Task: estimate the r2SCAN result for LaVS4 (I41/a).
Answer: elastic constant C33 85.27 GPa, elastic constant C44 19.04 GPa, Poisson's ratio (Hill average) 0.379, longitudinal speed of sound in a polycrystal 4.860 km/s, transverse speed of sound in a polycrystal 2.145 km/s and elastic Debye temperature 250.7 K

Task: estimate the r2SCAN result for Cs4K2PSb (P-6m2, #187).
Answer: elastic constant C33 21.97 GPa, elastic constant C44 5.01 GPa, Poisson's ratio (Hill average) 0.294, longitudinal speed of sound in a polycrystal 2.412 km/s, transverse speed of sound in a polycrystal 1.302 km/s and elastic Debye temperature 120.2 K

Task: estimate the rVV10 result for NiSe2 (P63mc).
Answer: elastic constant C33 59.40 GPa, elastic constant C44 4.61 GPa and Poisson's ratio (Hill average) 0.364

Q: What does PBEsol give for ZnHfO3 (R-3)?
A: The elastic constant C33 is 223.1 GPa, the elastic constant C44 is 26.83 GPa, the Poisson's ratio (Hill average) is 0.389, the longitudinal speed of sound in a polycrystal is 5.156 km/s, the transverse speed of sound in a polycrystal is 2.199 km/s and the elastic Debye temperature is 328.6 K.